## GeSb2S2Te2 in R3m, no. 160, two-dimensional structure, 1-layer-thick film
rev-vdW-DF2 results
average nearest-neighbour interatomic distance: 2.795 Å
thickness excluding van der Waals radii: 10.40 Å
unit-cell parameter a: 4.067 Å

## rutile (titanium dioxide), (100) slab, 6.9 Å thin film
HSEsol results
CBM depth below vacuum: 5.25 eV
lab value: TiO2 (rutile, P42/mnm): electron affinity 3.9 eV (approximate)